Experiment gives GaP (zincblende, F-43m) a formation enthalpy of -100.4 kJ/mol (298.15 K). With AM05, we obtain for GaP (space group R-3m, #166) (remark: doubtful: it includes the strain energy of another functional's geometry) a formation energy of -0.28 eV/atom.